We ran r²SCAN+rVV10 on a surface Cu atom (bonded to O, and to 2 C of the adsorbate; 0.4 Å below the adsorbate-free surface's top heavy atom) beside intact adsorbed Ru(EtCp)2 on bare Cu2O (111) substrate (0.81 nm⁻² coverage) (remark: another termination may be more stable; the surface is metastable, as it has a lower form) and found that its Cu-O bond distance is 1.88 Å, its smallest r(Cu–C) to the adsorbed species is 2.11 Å and its max. Cu-C bond length (substrate-adsorbate) is 2.12 Å.